According to PBEsol, the (110) CuNiSe2S2 surface (P2/m) (t_film = 8.7 Å) has a work function of 4.97 eV.